First-principles data

Within PET-OMat-S (machine-learned potential), the (110) surface plane of Hf4VN4 (hafnium vanadium nitride) (I4/m) (9.8 Å film) is found to have an E_surf of 2.34 J/m².